Computed values

Br2 Ru1 (P-3m1) was studied in rev-vdW-DF2, where its magnetic moment per atom equals 0.00 μB/atom.
Within LDA, MnB4 (P21/c) is found to have a magnetic moment per atom of 0.00 μB/atom.